Calculated properties

M06-SX predicts that C8H10P2 [P2_1/c, no. 14] (at 1 GPa) has a calculated min. direct gap of 4.679 eV.
mBEEF predicts that BaAg2SiSe4 [I-42m] has a calculated min. direct gap of 1.821 eV.
rSCAN gives Ba9Te2SeC9 [P-62m, no. 189] an electron effective mass of 1.24 mₑ.
hybrid DFT (HSE06) gives Bi2CaCu2Na2 [R-3m, no. 166] a calculated VBM–CBM gap of 0.0 eV.